DFT results

1. bare Ta(110) surface, C atom (in C2H5Zn; bonded to 3 H and C) of reacted ZnEt2 (split into C2H5Zn (on Ta) and C2H5 (on Ta)), surface coverage 0.81 nm⁻²: RPBE ΔSCF on r2SCAN+rVV10 geometries (remark: its lab check passed, but had no case like this; other products may be lower; a charge-transfer final state, so the main line may lie higher) core-level C 1s binding energy (from the Fermi level, calibrated to one measured line) 284.43 eV
2. monoclinic zirconium oxide (P21/c), F_O-Ca_Zr complex, charge 0, spin 1/2, on the O site with 3 Zr at a mean 2.09 Å, about C1 symmetry, nucleus: F with 2 Zr at 2.11 to 2.25 Å and 1 Ca at 2.23 Å, part of the defect, 2.95 Å from the atom with the most spin: HSE06 (remark: this charge is never the stable one; in a test radical the isotropic part was over 25% off the all-electron value) isotropic ¹⁹F hyperfine coupling a -0.23 MHz, axial ¹⁹F hyperfine coupling b (A∥ = a + 2b) 2.92 MHz
3. the aqueous oxidation of the Si-Si bond of SiH(OH)-SiH2 in the ring SiH(OH)(SiH2)5 (a cluster model of amorphous silicon) by HO2⁻, 3 further explicit waters, etchant at 1 mol/L, multistep oxidation: ωB97M-V/SMD//B3LYP-D4 (remark: this method missed its lab check) Gibbs energy of the reactant complex relative to the separated reactants (25 °C) -11.5 kJ/mol, Gibbs energy of the first transition state relative to the separated reactants (Si-O forms, 25 °C) 19.5 kJ/mol, Gibbs energy of the intermediate relative to the separated reactants (adduct, 25 °C) -2.3 kJ/mol, Gibbs energy of the second transition state relative to the separated reactants (Si-O forms, Si-Si breaks, O-O breaks and H transfer, 25 °C) 16.3 kJ/mol, Gibbs energy of the product complex relative to the separated reactants (25 °C) -529.7 kJ/mol
4. CHCHCHCCH* on Al-terminated NiAl(100): optB88-vdW//rev-vdW-DF2 (remark: the same calculation in rev-vdW-DF2 missed its lab check) formation energy (against CH4(g) and H2(g)) 4.09 eV
5. Al segregant at the Σ3 (112)[1-10] STGB in bcc W, solute swapped for a W atom 1.4 Å from the plane of the boundary, one per 0.74 nm² of boundary area: r2SCAN (remark: this method missed its lab check) segregation energy from a substitutional site in bulk W (negative if bound) -0.19 eV
6. pristine Rh(111), band of the in-plane vibration of H bonded to three Rh (the higher in wavenumber of 2 such; one mode per cell) at the reacting site before the step NMe2* + H* → HNMe2 (earlier: HNMe2 dissociates at a bond to H), 1.0 nm² supercell: r2SCAN+rVV10 (remark: such values missed their lab check in r2SCAN+rVV10) harmonic wavenumber 848 cm-1, harmonic wavenumber with D in place of H 600 cm-1
7. Si(100)-(2×1), with one OH and one H on each dimer, and every OH on the same side of the row, C atom (in CH2; bonded to 2 H, and to 2 Si of the surface) of reacted CH2 (inserted into a surface Si-Si bond), coverage 0.85 per nm²: PBEsol ΔSCF on r2SCAN+rVV10 geometries (remark: the surface is metastable, as it has a lower form; other products may be lower) core-level C 1s binding energy (from the vacuum level of the adsorbate-free surface, calibrated to one measured line) 288.15 eV
8. bare m-HfO2(-111) surface, N atom (in C8H24N4Ta; bonded to 2 C and Ta; N-C 1.45 to 1.46 Å, N-Ta 2.02 Å) of the adsorbed product of the step Ta(NMe2)5 → Ta(NMe2)4* + NMe2*, surface coverage 0.76 nm⁻²: HSE06 ΔSCF on r2SCAN+rVV10 geometries (remark: not checked against measurements; the product may have lower forms) core-level N 1s binding-energy shift (relative to N bonded to 2 C and Ta in gaseous Ta(NMe2)5, a mean over 5 such atoms) 0.37 eV
9. AlN(10-10), with one OH on each top Al and one H on each top N, recoil ejection of Al from the surface, kick along the outward normal to the Al atom, which has 4 Al-N bonds to the surface and lies 3.09 Å below the highest atom, 0.93 nm² cell at 0 K, one trajectory after a recoil of 24.74 eV: r2SCAN molecular dynamics gain in potential energy (at 97.39 fs) 17.83 eV, gain in potential energy (at 113.34 fs) 16.62 eV
10. wurtzite GaN (P63mc), Mo on Ga's site, charge +1, spin 1, about C3v symmetry: HSE06 net spin on all the Ga atoms 0.14 electrons, net spin on all the Mo atoms 1.57 electrons, net spin on all the N atoms 0.29 electrons
11. vanadium on Ti's site in free-standing monolayer TiS3: rev-vdW-DF2 (remark: not checked against measurements) formation energy when neutral (from bcc V and hcp Ti) 1.48 eV
12. 3C-silicon carbide, Pb_C center, defect conc. 1E20/cm3, q = +3, 3 unpaired e⁻, excl. free-carrier scattering: r2SCAN + T-matrix and Boltzmann transport (remark: this method missed its lab check on dopants that give free carriers; the defect's scattering is probably a little low; leaves out scattering by the defect's spin or reorientation) mean phonon-defect scattering rate from the force-constant change alone (2 THz) 0.27 ns⁻¹, mean phonon-defect scattering rate from the force-constant change alone (3 THz) 1.4 ns⁻¹, mean phonon-defect scattering rate from the force-constant change alone (4 THz) 5.2 ns⁻¹, mean phonon-defect scattering rate from the force-constant change alone (6 THz) 170 ns⁻¹, mean phonon-defect scattering rate from the force-constant change alone (8 THz) 170 ns⁻¹, mean phonon-defect scattering rate from the force-constant change alone (12 THz) 130 ns⁻¹